LDA predicts that tetragonal (P42/nmc) HfO2 with Al on 6.25% of the cation sites, Si on 3.12% of the cation sites and compensating vacancies on 1.56% of the O sites (stress-free, one quasi-random Hf29Al2SiO63 cell) (remark: the same calculation in r2SCAN+rVV10 missed its lab check; the tetragonal cell is distorted, and is tetragonal only on average) has an energy above the polar orthorhombic phase (Pca2_1) of -25.1 meV per formula unit. ωB97M-V//ωB97X-D3(BJ) predicts that the gas-phase release of a singly charged hydrogen cation from GeHBr$_{2}$⁺ to form GeBr$_{2}$ (remark: not checked against measurements) has a dissociation energy at 0 K of 6.83 eV.